We ran a collision-limit estimate on r²SCAN-D4//PBE0-D3(BJ) on the gas-phase reaction Rh(hfac)(C2H4)2 → Rh(hfac)(C2H4) + C2H4 (hfac: hexafluoroacetylacetonato) (remark: not checked against measurements) and found that its common logarithm of an upper bound on the high-pressure-limit rate constant in s⁻¹ at 200 °C is -1.9, its common logarithm of an upper bound on the high-pressure-limit rate constant in s⁻¹ at 300 °C is 1.8 and its common logarithm of an upper bound on the high-pressure-limit rate constant in s⁻¹ at 400 °C is 4.3.
When the gas-phase reaction Ge(NMe2)3(OiPr) → Ge(NMe2)2(OiPr) + NMe2 is calculated with a collision-limit estimate on ωB97M-V//PBE0-D3(BJ) (remark: not checked against measurements), the common logarithm of an upper bound on the high-pressure-limit rate constant in s⁻¹ at 200 °C is -13.5, the common logarithm of an upper bound on the high-pressure-limit rate constant in s⁻¹ at 300 °C is -7.6 and the common logarithm of an upper bound on the high-pressure-limit rate constant in s⁻¹ at 400 °C is -3.4.
When the gas-phase reaction GaCl3(CO) → GaCl3 + CO is calculated with a collision-limit estimate on ωB97M(2)//PBE0-D3(BJ) (remark: not checked against measurements; at the collision or kT/h limit), the common logarithm of an upper bound on the high-pressure-limit rate constant in s⁻¹ at 200 °C is 13.0.
We ran a collision-limit estimate on CCSD(T)//PBE0-D3(BJ) on the gas-phase reaction Cr(CO)5(OH2) → Cr(CO)5 + H2O (remark: not checked against measurements; a structure keeps a stray imaginary mode) and found that its common logarithm of an upper bound on the high-pressure-limit rate constant in s⁻¹ at 200 °C is 8.0, its common logarithm of an upper bound on the high-pressure-limit rate constant in s⁻¹ at 300 °C is 9.5 and its common logarithm of an upper bound on the high-pressure-limit rate constant in s⁻¹ at 400 °C is 10.5.
When the gas-phase reaction SnF4(AsH3) → SnF4 + AsH3 is calculated with a collision-limit estimate on ωB97M(2)//PBE0-D3(BJ) (remark: not checked against measurements; at the collision or kT/h limit), the common logarithm of an upper bound on the high-pressure-limit rate constant in s⁻¹ at 400 °C is 13.1.
We ran a collision-limit estimate on r²SCAN-D4//PBE0-D3(BJ) on the gas-phase reaction Zr(iPr)(NMe2)3 → Zr(NMe2)3 + iPr (remark: not checked against measurements) and found that its common logarithm of an upper bound on the high-pressure-limit rate constant in s⁻¹ at 200 °C is -6.6, its common logarithm of an upper bound on the high-pressure-limit rate constant in s⁻¹ at 300 °C is -2.1 and its common logarithm of an upper bound on the high-pressure-limit rate constant in s⁻¹ at 400 °C is 1.1.
When the gas-phase reaction PbH3 → PbH2 + H is calculated with a collision-limit estimate on ωB97M(2)//PBE0-D3(BJ) (remark: not checked against measurements), the common logarithm of an upper bound on the high-pressure-limit rate constant in s⁻¹ at 200 °C is 1.1, the common logarithm of an upper bound on the high-pressure-limit rate constant in s⁻¹ at 300 °C is 3.7 and the common logarithm of an upper bound on the high-pressure-limit rate constant in s⁻¹ at 400 °C is 5.6.
We ran a collision-limit estimate on ωB97M(2)//PBE0-D3(BJ) on the gas-phase reaction Si(CF3)(NMe2)3 → Si(NMe2)3 + CF3 (remark: not checked against measurements) and found that its common logarithm of an upper bound on the high-pressure-limit rate constant in s⁻¹ at 200 °C is -23.9, its common logarithm of an upper bound on the high-pressure-limit rate constant in s⁻¹ at 300 °C is -16.3 and its common logarithm of an upper bound on the high-pressure-limit rate constant in s⁻¹ at 400 °C is -11.0.
We ran a collision-limit estimate on CCSD(T)//PBE0-D3(BJ) on the gas-phase reaction AlMe2Ph → AlMe2 + Ph (remark: not checked against measurements) and found that its common logarithm of an upper bound on the high-pressure-limit rate constant in s⁻¹ at 200 °C is -24.5, its common logarithm of an upper bound on the high-pressure-limit rate constant in s⁻¹ at 300 °C is -16.9 and its common logarithm of an upper bound on the high-pressure-limit rate constant in s⁻¹ at 400 °C is -11.6.
We ran a collision-limit estimate on CCSD(T)//PBE0-D3(BJ) on the gas-phase reaction PtI3 → PtI2 + I (remark: not checked against measurements; spin-orbit coupling is treated only roughly; a large T1 diagnostic; the program warned about an electronic state) and found that its common logarithm of an upper bound on the high-pressure-limit rate constant in s⁻¹ at 200 °C is -2.0, its common logarithm of an upper bound on the high-pressure-limit rate constant in s⁻¹ at 300 °C is 0.9 and its common logarithm of an upper bound on the high-pressure-limit rate constant in s⁻¹ at 400 °C is 3.0.
We ran a collision-limit estimate on ωB97M(2)//PBE0-D3(BJ) on the gas-phase reaction SnCl3(OCH2CF3) → SnCl3 + OCH2CF3 (remark: not checked against measurements) and found that its common logarithm of an upper bound on the high-pressure-limit rate constant in s⁻¹ at 200 °C is -15.3, its common logarithm of an upper bound on the high-pressure-limit rate constant in s⁻¹ at 300 °C is -9.1 and its common logarithm of an upper bound on the high-pressure-limit rate constant in s⁻¹ at 400 °C is -4.8.
When the gas-phase reaction LiEt → Li + Et is calculated with a collision-limit estimate on CCSD(T)//PBE0-D3(BJ) (remark: not checked against measurements), the common logarithm of an upper bound on the high-pressure-limit rate constant in s⁻¹ at 200 °C is -2.0, the common logarithm of an upper bound on the high-pressure-limit rate constant in s⁻¹ at 300 °C is 1.2 and the common logarithm of an upper bound on the high-pressure-limit rate constant in s⁻¹ at 400 °C is 3.4.
When the gas-phase reaction BH2Ph → BH2 + Ph is calculated with a collision-limit estimate on r²SCAN-D4//PBE0-D3(BJ) (remark: not checked against measurements), the common logarithm of an upper bound on the high-pressure-limit rate constant in s⁻¹ at 200 °C is -33.4, the common logarithm of an upper bound on the high-pressure-limit rate constant in s⁻¹ at 300 °C is -24.3 and the common logarithm of an upper bound on the high-pressure-limit rate constant in s⁻¹ at 400 °C is -17.9.
We ran a collision-limit estimate on PBE0-D3(BJ) on the gas-phase reaction Lu(OtBu)3 → Lu(OtBu)2 + OtBu (remark: not checked against measurements) and found that its common logarithm of an upper bound on the high-pressure-limit rate constant in s⁻¹ at 200 °C is -28.9, its common logarithm of an upper bound on the high-pressure-limit rate constant in s⁻¹ at 300 °C is -20.6 and its common logarithm of an upper bound on the high-pressure-limit rate constant in s⁻¹ at 400 °C is -14.7.
When the gas-phase reaction TaF3(OH)2 → TaF2(OH)2 + F is calculated with a collision-limit estimate on r²SCAN-D4//PBE0-D3(BJ) (remark: not checked against measurements), the common logarithm of an upper bound on the high-pressure-limit rate constant in s⁻¹ at 200 °C is -47.9, the common logarithm of an upper bound on the high-pressure-limit rate constant in s⁻¹ at 300 °C is -36.5 and the common logarithm of an upper bound on the high-pressure-limit rate constant in s⁻¹ at 400 °C is -28.5.
We ran a collision-limit estimate on ωB97M(2)//PBE0-D3(BJ) on the gas-phase reaction Sn(allyl)Me3 → SnMe3 + allyl (remark: not checked against measurements) and found that its common logarithm of an upper bound on the high-pressure-limit rate constant in s⁻¹ at 200 °C is -7.6, its common logarithm of an upper bound on the high-pressure-limit rate constant in s⁻¹ at 300 °C is -3.0 and its common logarithm of an upper bound on the high-pressure-limit rate constant in s⁻¹ at 400 °C is 0.2.
We ran a collision-limit estimate on PBE0-D3(BJ) on the gas-phase reaction AlH3(OMe2) → AlH3 + Me2O (remark: not checked against measurements) and found that its common logarithm of an upper bound on the high-pressure-limit rate constant in s⁻¹ at 200 °C is 6.3, its common logarithm of an upper bound on the high-pressure-limit rate constant in s⁻¹ at 300 °C is 8.1 and its common logarithm of an upper bound on the high-pressure-limit rate constant in s⁻¹ at 400 °C is 9.4.
We ran a collision-limit estimate on r²SCAN-D4//PBE0-D3(BJ) on the gas-phase reaction Ta(NtBu)(OEt)3 → Ta(NtBu)(OEt)2 + OEt (remark: not checked against measurements) and found that its common logarithm of an upper bound on the high-pressure-limit rate constant in s⁻¹ at 200 °C is -28.7, its common logarithm of an upper bound on the high-pressure-limit rate constant in s⁻¹ at 300 °C is -19.9 and its common logarithm of an upper bound on the high-pressure-limit rate constant in s⁻¹ at 400 °C is -13.7.
We ran a collision-limit estimate on ωB97M(2)//PBE0-D3(BJ) on the gas-phase reaction Co(hfac)2 → Co(hfac) + hfac (hfac: hexafluoroacetylacetonato) (remark: not checked against measurements) and found that its common logarithm of an upper bound on the high-pressure-limit rate constant in s⁻¹ at 200 °C is -26.7, its common logarithm of an upper bound on the high-pressure-limit rate constant in s⁻¹ at 300 °C is -18.3 and its common logarithm of an upper bound on the high-pressure-limit rate constant in s⁻¹ at 400 °C is -12.4.
We ran a collision-limit estimate on CCSD(T)//PBE0-D3(BJ) on the gas-phase reaction AlEt3 → AlEt2 + Et (remark: not checked against measurements) and found that its common logarithm of an upper bound on the high-pressure-limit rate constant in s⁻¹ at 200 °C is -15.5, its common logarithm of an upper bound on the high-pressure-limit rate constant in s⁻¹ at 300 °C is -9.3 and its common logarithm of an upper bound on the high-pressure-limit rate constant in s⁻¹ at 400 °C is -5.0.
We ran a collision-limit estimate on ωB97M-V//PBE0-D3(BJ) on the gas-phase reaction BiCl2(SMe) → BiCl2 + SMe (remark: not checked against measurements) and found that its common logarithm of an upper bound on the high-pressure-limit rate constant in s⁻¹ at 200 °C is -4.7, its common logarithm of an upper bound on the high-pressure-limit rate constant in s⁻¹ at 300 °C is -0.6 and its common logarithm of an upper bound on the high-pressure-limit rate constant in s⁻¹ at 400 °C is 2.2.
We ran a collision-limit estimate on ωB97M(2)//PBE0-D3(BJ) on the gas-phase reaction Zr(NMe2)3(StBu) → Zr(NMe2)3 + StBu (remark: not checked against measurements) and found that its common logarithm of an upper bound on the high-pressure-limit rate constant in s⁻¹ at 200 °C is -22.6, its common logarithm of an upper bound on the high-pressure-limit rate constant in s⁻¹ at 300 °C is -15.2 and its common logarithm of an upper bound on the high-pressure-limit rate constant in s⁻¹ at 400 °C is -10.0.
When the gas-phase reaction RhCl(CO)2 → Rh(CO)2 + Cl is calculated with a collision-limit estimate on r²SCAN-D4//PBE0-D3(BJ) (remark: not checked against measurements), the common logarithm of an upper bound on the high-pressure-limit rate constant in s⁻¹ at 200 °C is -24.2, the common logarithm of an upper bound on the high-pressure-limit rate constant in s⁻¹ at 300 °C is -17.0 and the common logarithm of an upper bound on the high-pressure-limit rate constant in s⁻¹ at 400 °C is -11.9.
We ran a collision-limit estimate on PBE0-D3(BJ) on the gas-phase reaction InCl2(hfac) → InCl2 + hfac (hfac: hexafluoroacetylacetonato) (remark: not checked against measurements) and found that its common logarithm of an upper bound on the high-pressure-limit rate constant in s⁻¹ at 200 °C is -18.2, its common logarithm of an upper bound on the high-pressure-limit rate constant in s⁻¹ at 300 °C is -11.3 and its common logarithm of an upper bound on the high-pressure-limit rate constant in s⁻¹ at 400 °C is -6.5.
We ran a collision-limit estimate on CCSD(T)//PBE0-D3(BJ) on the gas-phase reaction SiMe3(acac) → SiMe3 + acac (acac: acetylacetonato) (remark: not checked against measurements) and found that its common logarithm of an upper bound on the high-pressure-limit rate constant in s⁻¹ at 200 °C is -25.3, its common logarithm of an upper bound on the high-pressure-limit rate constant in s⁻¹ at 300 °C is -17.3 and its common logarithm of an upper bound on the high-pressure-limit rate constant in s⁻¹ at 400 °C is -11.8.
When the gas-phase reaction Ir(OAc)3 → Ir(OAc)2 + OAc is calculated with a collision-limit estimate on ωB97M(2)//PBE0-D3(BJ) (remark: not checked against measurements), the common logarithm of an upper bound on the high-pressure-limit rate constant in s⁻¹ at 200 °C is -17.2, the common logarithm of an upper bound on the high-pressure-limit rate constant in s⁻¹ at 300 °C is -10.7 and the common logarithm of an upper bound on the high-pressure-limit rate constant in s⁻¹ at 400 °C is -6.1.
When the gas-phase reaction Sn(NEt2)4 → Sn(NEt2)3 + NEt2 is calculated with a collision-limit estimate on PBE0-D3(BJ) (remark: not checked against measurements), the common logarithm of an upper bound on the high-pressure-limit rate constant in s⁻¹ at 200 °C is -2.2, the common logarithm of an upper bound on the high-pressure-limit rate constant in s⁻¹ at 300 °C is 1.9 and the common logarithm of an upper bound on the high-pressure-limit rate constant in s⁻¹ at 400 °C is 4.8.
We ran a collision-limit estimate on ωB97M(2)//PBE0-D3(BJ) on the gas-phase reaction Fe(OAc)2 → Fe(OAc) + OAc (remark: not checked against measurements; the functionals disagree widely; a ground state's spin is unsure) and found that its common logarithm of an upper bound on the high-pressure-limit rate constant in s⁻¹ at 200 °C is -33.3, its common logarithm of an upper bound on the high-pressure-limit rate constant in s⁻¹ at 300 °C is -24.1 and its common logarithm of an upper bound on the high-pressure-limit rate constant in s⁻¹ at 400 °C is -17.6.
We ran a collision-limit estimate on ωB97M(2)//PBE0-D3(BJ) on the gas-phase reaction ZrCl3(NEtMe) → ZrCl2(NEtMe) + Cl (remark: not checked against measurements) and found that its common logarithm of an upper bound on the high-pressure-limit rate constant in s⁻¹ at 200 °C is -37.1, its common logarithm of an upper bound on the high-pressure-limit rate constant in s⁻¹ at 300 °C is -27.7 and its common logarithm of an upper bound on the high-pressure-limit rate constant in s⁻¹ at 400 °C is -21.1.
When the gas-phase reaction [SrEt2]2 → 2 SrEt2 is calculated with a collision-limit estimate on CCSD(T)//PBE0-D3(BJ) (remark: not checked against measurements), the common logarithm of an upper bound on the high-pressure-limit rate constant in s⁻¹ at 200 °C is -9.4, the common logarithm of an upper bound on the high-pressure-limit rate constant in s⁻¹ at 300 °C is -4.5 and the common logarithm of an upper bound on the high-pressure-limit rate constant in s⁻¹ at 400 °C is -1.1.
When the gas-phase reaction Ga(iBu)3 → Ga(iBu)2 + iBu is calculated with a collision-limit estimate on PBE0-D3(BJ) (remark: not checked against measurements), the common logarithm of an upper bound on the high-pressure-limit rate constant in s⁻¹ at 200 °C is -10.5, the common logarithm of an upper bound on the high-pressure-limit rate constant in s⁻¹ at 300 °C is -4.8 and the common logarithm of an upper bound on the high-pressure-limit rate constant in s⁻¹ at 400 °C is -0.9.
When the gas-phase reaction TaCpCl4 → TaCpCl3 + Cl is calculated with a collision-limit estimate on r²SCAN-D4//PBE0-D3(BJ) (remark: not checked against measurements), the common logarithm of an upper bound on the high-pressure-limit rate constant in s⁻¹ at 200 °C is -18.0, the common logarithm of an upper bound on the high-pressure-limit rate constant in s⁻¹ at 300 °C is -11.7 and the common logarithm of an upper bound on the high-pressure-limit rate constant in s⁻¹ at 400 °C is -7.2.